Simulation summary

## wurtzite AlN (P6₃mc, #186), Li_Al–V_N center, charge -2, spin 1/2, about Cs symmetry, nucleus: N with 4 Al at 1.88 to 1.90 Å, 1.9 Å from the atom with the most spin
HSE06 hybrid DFT results
principal component of A(¹⁴N) with the smallest absolute value: 15.9 MHz
¹⁴N A-tensor eigenvalue of intermediate magnitude: 16.1 MHz
principal ¹⁴N hyperfine coupling constant of largest magnitude: 20.5 MHz
core contribution to A_iso(¹⁴N): -1.06 MHz

## wurtzite GaN, Li_Ga–Liᵢ center, charge +1, spin 1, about Cs symmetry, nucleus: N with 3 Ga at 1.94 to 1.98 Å and 1 Li at 1.96 Å, with the most spin, mean of 2 alike
HSE06 hybrid DFT results
principal component of A(¹⁴N) with the smallest absolute value: -5.26 MHz
¹⁴N A-tensor eigenvalue of intermediate magnitude: -5.43 MHz
principal ¹⁴N hyperfine coupling constant of largest magnitude: 48.5 MHz
core contribution to A_iso(¹⁴N): -18.2 MHz